Relaxed structures from a DFT study of TaF adsorbed on Si-terminated TaSi2(10-12) precovered with 2.6 SiCl per nm²

They can include metastable forms and reference structures, such as a clean host or a free molecule. Learned potentials proposed many of the starting structures, and made any amorphous part.

A slab (Cl4FSi64Ta28), relaxed in rev-vdW-DF2 with the first 45 atoms held:
97
Lattice="14.3049 0 0 -4.6427 10.6756 0 0 0 25" pbc="T T F"
Si 10.787 1.638 6
Si 6.519 2.264 6.038
Si -0.298 5.197 6
Si 9.74 5.822 6.038
Si 2.923 8.755 6
Si -1.344 9.381 6.038
Si 13.721 0.529 6.488
Si 2.636 4.087 6.488
Si 5.857 7.646 6.488
Ta 8.317 0.564 6.88
Si 4.068 1.101 6.86
Ta 11.538 4.123 6.88
Si 7.289 4.66 6.86
Ta 0.454 7.681 6.88
Si 10.509 8.218 6.86
Ta 0.257 3.004 7.31
Ta 3.478 6.563 7.31
Ta 6.698 10.121 7.31
Ta 1.67 0.107 7.74
Ta 4.891 3.665 7.74
Ta 8.112 7.224 7.74
Si 9.069 3.049 7.759
Si -2.015 6.607 7.759
Si 1.205 10.166 7.759
Si 12.182 1.921 8.132
Si 1.098 5.48 8.132
Si 4.319 9.038 8.132
Si 6.761 2.045 8.581
Si 2.493 2.671 8.62
Si 9.981 5.604 8.581
Si 5.714 6.229 8.62
Si -1.103 9.162 8.581
Si 8.935 9.788 8.62
Si 9.695 0.936 9.069
Si -1.389 4.494 9.069
Si 1.831 8.053 9.069
Si 0.042 1.508 9.442
Si 3.263 5.067 9.442
Si 6.483 8.625 9.442
Ta 4.291 0.971 9.461
Ta 7.512 4.53 9.461
Ta 10.733 8.088 9.461
Ta 10.536 3.411 9.891
Ta -0.548 6.97 9.891
Ta 2.672 10.528 9.891
Ta 11.955 0.513 10.341
Si 5.05 3.446 10.304
Ta 0.868 4.034 10.33
Si 8.273 7.027 10.323
Si -2.807 10.575 10.313
Ta 4.075 7.622 10.355
Si 8.192 2.299 10.705
Si 11.385 5.87 10.691
Si 0.323 9.429 10.704
Si 2.784 2.468 11.173
Si 12.759 3.054 11.182
Si 5.984 6.032 11.16
Si 1.682 6.636 11.178
Si 9.208 9.609 11.193
Si 4.91 10.191 11.187
Si 8.876 4.873 11.645
Si 5.65 1.305 11.708
Si -2.196 8.43 11.69
Ta 0.334 1.451 11.996
Ta 3.543 4.998 11.999
Si -0.781 5.471 11.958
Ta 6.774 8.544 12.038
Si 10.362 1.943 12.249
Si 2.471 9.052 12.181
Ta 3.267 0.215 12.422
Ta 6.465 3.788 12.41
Ta 9.729 7.345 12.48
Ta 7.884 0.883 12.848
Ta 11.138 4.492 12.847
Ta 0.024 7.965 12.845
Si 12.242 0.493 13.012
Si 1.101 3.958 13.022
Si 4.293 7.491 13.039
Si 4.202 2.664 13.251
Si -3.658 9.806 13.273
Si 7.332 6.223 13.35
Si 8.775 3.296 13.626
Si 1.85 6.307 13.633
Si 4.964 9.805 13.622
Si 0.986 10.398 13.643
Si 13.033 2.907 13.653
Si -2.34 6.919 13.74
Si 2.051 1.976 14.028
Si 5.188 5.463 14.066
Si 8.457 9.148 14.051
Si 9.356 5.557 14.503
Ta -0.514 5.344 14.557
Cl 1.546 1.795 16.04
Cl 4.649 5.241 16.064
Cl 7.946 9.018 16.063
F -0.259 5.254 16.421
Cl 9.689 5.825 16.533

A slab (Cl4FSi64Ta28), relaxed in rev-vdW-DF2 with the first 45 atoms held:
97
Lattice="14.3049 0 0 -4.6427 10.6756 0 0 0 25" pbc="T T F"
Si 10.787 1.638 6
Si 6.519 2.264 6.038
Si -0.298 5.197 6
Si 9.74 5.822 6.038
Si 2.923 8.755 6
Si -1.344 9.381 6.038
Si 13.721 0.529 6.488
Si 2.636 4.087 6.488
Si 5.857 7.646 6.488
Ta 8.317 0.564 6.88
Si 4.068 1.101 6.86
Ta 11.538 4.123 6.88
Si 7.289 4.66 6.86
Ta 0.454 7.681 6.88
Si 10.509 8.218 6.86
Ta 0.257 3.004 7.31
Ta 3.478 6.563 7.31
Ta 6.698 10.121 7.31
Ta 1.67 0.107 7.74
Ta 4.891 3.665 7.74
Ta 8.112 7.224 7.74
Si 9.069 3.049 7.759
Si -2.015 6.607 7.759
Si 1.205 10.166 7.759
Si 12.182 1.921 8.132
Si 1.098 5.48 8.132
Si 4.319 9.038 8.132
Si 6.761 2.045 8.581
Si 2.493 2.671 8.62
Si 9.981 5.604 8.581
Si 5.714 6.229 8.62
Si -1.103 9.162 8.581
Si 8.935 9.788 8.62
Si 9.695 0.936 9.069
Si -1.389 4.494 9.069
Si 1.831 8.053 9.069
Si 0.042 1.508 9.442
Si 3.263 5.067 9.442
Si 6.483 8.625 9.442
Ta 4.291 0.971 9.461
Ta 7.512 4.53 9.461
Ta 10.733 8.088 9.461
Ta 10.536 3.411 9.891
Ta -0.548 6.97 9.891
Ta 2.672 10.528 9.891
Ta 11.946 0.5 10.342
Si 5.048 3.451 10.312
Si 8.279 7.021 10.319
Ta 4.088 7.597 10.325
Si -2.816 10.575 10.317
Ta 0.862 4.078 10.357
Si 8.191 2.293 10.712
Si 11.404 5.875 10.697
Si 0.292 9.429 10.688
Si 5.995 6.019 11.144
Si 2.762 2.485 11.182
Si 12.774 3.067 11.167
Si 1.666 6.628 11.187
Si 9.216 9.604 11.189
Si 4.914 10.178 11.183
Si 8.871 4.868 11.636
Si 5.663 1.325 11.699
Si -2.211 8.427 11.697
Ta 0.321 1.44 12.017
Ta 3.538 5.011 11.989
Ta 6.785 8.534 12.024
Si 2.442 9.019 11.953
Si 10.356 1.936 12.184
Si -0.739 5.479 12.217
Ta 3.261 0.236 12.433
Ta 6.46 3.795 12.43
Ta 9.741 7.327 12.451
Ta 11.108 4.462 12.831
Ta 7.879 0.821 12.866
Ta 0.047 8.043 12.857
Si 12.179 0.4 13.013
Si 1.147 4.05 13.039
Si 4.334 7.511 13.026
Si 4.198 2.682 13.27
Si 7.307 6.236 13.332
Si -3.634 9.781 13.276
Si 12.869 2.745 13.608
Si 8.776 3.256 13.607
Si 1.93 6.451 13.648
Si 5.098 9.852 13.638
Si -2.186 6.883 13.662
Si 0.854 10.418 13.683
Si 2.016 2.035 14.04
Si 8.494 9.083 14.037
Si 5.155 5.462 14.055
Si 9.303 5.519 14.489
Ta 2.723 8.906 14.55
Cl 1.52 1.777 16.043
Cl 7.972 8.98 16.049
Cl 4.641 5.29 16.064
F 2.943 8.788 16.418
Cl 9.618 5.769 16.522

A slab (Cl4FSi64Ta28), relaxed in rev-vdW-DF2 with the first 45 atoms held:
97
Lattice="14.3049 0 0 -4.6427 10.6756 0 0 0 25" pbc="T T F"
Si 10.787 1.638 6
Si 6.519 2.264 6.038
Si -0.298 5.197 6
Si 9.74 5.822 6.038
Si 2.923 8.755 6
Si -1.344 9.381 6.038
Si 13.721 0.529 6.488
Si 2.636 4.087 6.488
Si 5.857 7.646 6.488
Ta 8.317 0.564 6.88
Si 4.068 1.101 6.86
Ta 11.538 4.123 6.88
Si 7.289 4.66 6.86
Ta 0.454 7.681 6.88
Si 10.509 8.218 6.86
Ta 0.257 3.004 7.31
Ta 3.478 6.563 7.31
Ta 6.698 10.121 7.31
Ta 1.67 0.107 7.74
Ta 4.891 3.665 7.74
Ta 8.112 7.224 7.74
Si 9.069 3.049 7.759
Si -2.015 6.607 7.759
Si 1.205 10.166 7.759
Si 12.182 1.921 8.132
Si 1.098 5.48 8.132
Si 4.319 9.038 8.132
Si 6.761 2.045 8.581
Si 2.493 2.671 8.62
Si 9.981 5.604 8.581
Si 5.714 6.229 8.62
Si -1.103 9.162 8.581
Si 8.935 9.788 8.62
Si 9.695 0.936 9.069
Si -1.389 4.494 9.069
Si 1.831 8.053 9.069
Si 0.042 1.508 9.442
Si 3.263 5.067 9.442
Si 6.483 8.625 9.442
Ta 4.291 0.971 9.461
Ta 7.512 4.53 9.461
Ta 10.733 8.088 9.461
Ta 10.536 3.411 9.891
Ta -0.548 6.97 9.891
Ta 2.672 10.528 9.891
Ta 11.927 0.515 10.303
Si 5.063 3.452 10.328
Ta 0.876 4.083 10.35
Si 8.267 7.002 10.307
Ta 4.098 7.605 10.331
Si -2.822 10.569 10.317
Si 8.193 2.315 10.701
Si 11.402 5.87 10.703
Si 0.312 9.421 10.696
Si 2.749 2.45 11.173
Si 12.781 3.084 11.171
Si 5.991 6.021 11.163
Si 1.682 6.621 11.185
Si 9.132 9.56 11.191
Si 4.913 10.193 11.179
Si -2.209 8.453 11.64
Si 5.658 1.309 11.67
Si 8.877 4.879 11.718
Ta 3.539 4.963 12.002
Ta 6.731 8.547 12.011
Si 2.472 9.022 11.965
Ta 0.296 1.391 12.059
Si 10.386 1.92 12.193
Si -0.69 5.482 12.247
Ta 6.543 3.784 12.446
Ta 9.751 7.347 12.376
Ta 3.263 0.202 12.455
Ta 7.894 0.895 12.848
Si 12.184 0.3 12.948
Ta 11.124 4.467 12.852
Ta 0.074 8.084 12.883
Si 1.152 4.002 13.037
Si 4.318 7.47 13.011
Si 7.383 6.295 13.209
Si -3.842 9.783 13.274
Si 4.069 2.736 13.371
Si 12.782 2.66 13.592
Si 1.928 6.39 13.647
Si -2.248 6.852 13.589
Si 8.919 3.293 13.658
Si 4.968 9.815 13.653
Si 0.922 10.51 13.811
Si 5.207 5.447 14.011
Si 1.932 1.885 14.076
Si 6.074 2.06 14.538
Si -1.796 9.198 14.474
Ta 2.653 8.797 14.572
Cl 4.717 5.448 16.034
Cl 1.432 1.842 16.092
F 2.789 8.632 16.444
Cl 6.516 2.358 16.543
Cl -1.572 9.355 16.528

A slab (Cl4FSi64Ta28), relaxed in rev-vdW-DF2 with the first 45 atoms held:
97
Lattice="14.3049 0 0 -4.6427 10.6756 0 0 0 25" pbc="T T F"
Si 10.787 1.638 6
Si 6.519 2.264 6.038
Si -0.298 5.197 6
Si 9.74 5.822 6.038
Si 2.923 8.755 6
Si -1.344 9.381 6.038
Si 13.721 0.529 6.488
Si 2.636 4.087 6.488
Si 5.857 7.646 6.488
Ta 8.317 0.564 6.88
Si 4.068 1.101 6.86
Ta 11.538 4.123 6.88
Si 7.289 4.66 6.86
Ta 0.454 7.681 6.88
Si 10.509 8.218 6.86
Ta 0.257 3.004 7.31
Ta 3.478 6.563 7.31
Ta 6.698 10.121 7.31
Ta 1.67 0.107 7.74
Ta 4.891 3.665 7.74
Ta 8.112 7.224 7.74
Si 9.069 3.049 7.759
Si -2.015 6.607 7.759
Si 1.205 10.166 7.759
Si 12.182 1.921 8.132
Si 1.098 5.48 8.132
Si 4.319 9.038 8.132
Si 6.761 2.045 8.581
Si 2.493 2.671 8.62
Si 9.981 5.604 8.581
Si 5.714 6.229 8.62
Si -1.103 9.162 8.581
Si 8.935 9.788 8.62
Si 9.695 0.936 9.069
Si -1.389 4.494 9.069
Si 1.831 8.053 9.069
Si 0.042 1.508 9.442
Si 3.263 5.067 9.442
Si 6.483 8.625 9.442
Ta 4.291 0.971 9.461
Ta 7.512 4.53 9.461
Ta 10.733 8.088 9.461
Ta 10.536 3.411 9.891
Ta -0.548 6.97 9.891
Ta 2.672 10.528 9.891
Si 5.06 3.457 10.322
Si 8.277 7.017 10.309
Ta 4.09 7.597 10.317
Si -2.816 10.573 10.317
Ta 11.939 0.504 10.361
Ta 0.865 4.074 10.351
Si 8.181 2.313 10.713
Si 11.412 5.877 10.699
Si 0.303 9.416 10.692
Si 2.749 2.465 11.155
Si 12.761 3.097 11.185
Si 6.005 6.036 11.167
Si 1.678 6.63 11.19
Si 9.218 9.601 11.195
Si 4.913 10.187 11.183
Si 5.661 1.31 11.663
Si 8.891 4.864 11.686
Si -2.211 8.439 11.711
Ta 0.298 1.446 12.001
Ta 3.563 4.985 12.017
Ta 6.779 8.554 12.016
Si 2.456 9.025 11.962
Si 10.338 1.938 12.178
Si -0.708 5.502 12.244
Ta 3.258 0.236 12.43
Ta 6.514 3.785 12.449
Ta 9.715 7.338 12.414
Ta 11.12 4.469 12.844
Ta 7.875 0.858 12.864
Ta 0.067 8.056 12.868
Si 12.165 0.384 13.033
Si 1.161 4.037 13.028
Si 4.327 7.513 12.996
Si 7.439 6.215 13.234
Si 4.082 2.693 13.33
Si -3.617 9.792 13.291
Si 12.824 2.701 13.614
Si 1.953 6.426 13.649
Si -2.212 6.876 13.629
Si 8.888 3.321 13.652
Si 5.046 9.871 13.653
Si 0.863 10.459 13.787
Si 5.265 5.534 14.019
Si 8.539 9.11 14.036
Si 1.909 1.942 14.053
Si 6.093 2.032 14.513
Ta 2.709 8.849 14.558
Cl 4.758 5.509 16.036
Cl 8.015 8.851 16.034
Cl 1.412 1.75 16.061
F 2.846 8.715 16.433
Cl 6.465 2.358 16.527

A slab (Cl4Si64Ta27), relaxed in rev-vdW-DF2 with the first 45 atoms held:
95
Lattice="14.3049 0 0 -4.6427 10.6756 0 0 0 25" pbc="T T F"
Si 10.787 1.638 6
Si 6.519 2.264 6.038
Si -0.298 5.197 6
Si 9.74 5.822 6.038
Si 2.923 8.755 6
Si -1.344 9.381 6.038
Si 13.721 0.529 6.488
Si 2.636 4.087 6.488
Si 5.857 7.646 6.488
Ta 8.317 0.564 6.88
Si 4.068 1.101 6.86
Ta 11.538 4.123 6.88
Si 7.289 4.66 6.86
Ta 0.454 7.681 6.88
Si 10.509 8.218 6.86
Ta 0.257 3.004 7.31
Ta 3.478 6.563 7.31
Ta 6.698 10.121 7.31
Ta 1.67 0.107 7.74
Ta 4.891 3.665 7.74
Ta 8.112 7.224 7.74
Si 9.069 3.049 7.759
Si -2.015 6.607 7.759
Si 1.205 10.166 7.759
Si 12.182 1.921 8.132
Si 1.098 5.48 8.132
Si 4.319 9.038 8.132
Si 6.761 2.045 8.581
Si 2.493 2.671 8.62
Si 9.981 5.604 8.581
Si 5.714 6.229 8.62
Si -1.103 9.162 8.581
Si 8.935 9.788 8.62
Si 9.695 0.936 9.069
Si -1.389 4.494 9.069
Si 1.831 8.053 9.069
Si 0.042 1.508 9.442
Si 3.263 5.067 9.442
Si 6.483 8.625 9.442
Ta 4.291 0.971 9.461
Ta 7.512 4.53 9.461
Ta 10.733 8.088 9.461
Ta 10.536 3.411 9.891
Ta -0.548 6.97 9.891
Ta 2.672 10.528 9.891
Ta 11.953 0.497 10.32
Si 5.05 3.452 10.308
Ta 0.861 4.061 10.34
Si 8.274 7.025 10.316
Ta 4.082 7.619 10.336
Si -2.805 10.578 10.31
Si 8.19 2.301 10.694
Si 11.402 5.878 10.691
Si 0.321 9.435 10.69
Si 2.773 2.481 11.188
Si 12.771 3.062 11.161
Si 5.979 6.025 11.154
Si 1.672 6.638 11.17
Si 9.216 9.604 11.187
Si 4.907 10.183 11.178
Si 8.871 4.881 11.636
Si 5.65 1.318 11.702
Si -2.204 8.43 11.691
Ta 0.323 1.446 12.015
Ta 3.524 5.008 12.002
Ta 6.771 8.541 12.039
Si 10.374 1.942 12.205
Si -0.737 5.492 12.189
Si 2.491 9.059 12.197
Ta 3.273 0.22 12.414
Ta 6.467 3.795 12.422
Ta 9.741 7.338 12.434
Ta 7.894 0.895 12.836
Ta 11.118 4.472 12.827
Ta 0.037 8.028 12.831
Si 12.233 0.403 12.969
Si 1.119 3.95 13.001
Si 4.337 7.503 12.995
Si 4.227 2.663 13.274
Si 7.329 6.222 13.336
Si -3.642 9.779 13.259
Si 12.864 2.75 13.604
Si 8.789 3.286 13.603
Si 1.755 6.285 13.604
Si 4.963 9.819 13.617
Si 1.003 10.424 13.638
Si -2.19 6.886 13.657
Si 2.082 1.986 14.03
Si 8.503 9.082 14.035
Si 5.173 5.47 14.056
Si 9.347 5.557 14.485
Cl 1.555 1.755 16.03
Cl 7.977 9.005 16.045
Cl 4.633 5.283 16.055
Cl 9.653 5.812 16.519
